{"compound": "α-cristobalite SiO2(101) with 4.9 single silanols per nm²", "system": "etch step (*NH)Si(CH3)3 + H2O(g) → *NH2 + Si(CH3)3(OH)(g) (H2O breaking the last Si-N back bond), 1.63 nm² cell", "method": "HSE06-D3(BJ)//r²SCAN+rVV10", "remark": "not checked against measurements; a better way to the gas may need less", "desorption energy of the gaseous product [eV]": 0.68}
{"compound": "β-Si3N4(0001) with 6.0 NH2 and 6.0 NH per nm²", "system": "etch step (*N)2(*NH)Si(NH2) + HF(g) + NH3(g) → (*N)(*NH)SiF(NH2) + *NH + NH3(g) (HF breaking the Si-N back bond (to *N), with NH3 as the proton's relay), 1.50 nm² cell", "method": "HSE06-D3(BJ)//r²SCAN+rVV10", "remark": "not checked against measurements; a better way to the gas may need less", "desorption energy of the gaseous product [eV]": 0.31}
{"compound": "chlorinated α-Al₂O₃(0001) (5.1 nm⁻² terminal Cl, 5.1 nm⁻² bridging OH)", "system": "reaction O-H* + HfCl4 → O-HfCl3* + HCl (first ligand exchange), 1.37 nm² cell", "method": "r²SCAN+rVV10", "remark": "not checked against measurements; includes a rearrangement after desorption", "desorption energy of the gaseous product [eV]": -0.21}
{"compound": "OH-terminated Si(111) (one OH per top-layer Si)", "system": "etch step (*Si)3Si(OH) + H2O(g) + H2O(g) → (*Si)2Si(OH)2 + *SiH + H2O(g) (H2O breaking the Si-Si back bond, with a second H2O as the proton's relay), 1.15 nm² cell", "method": "RPBE//r²SCAN+rVV10", "remark": "not checked against measurements; a better way to the gas may need less", "desorption energy of the gaseous product [eV]": 0.35}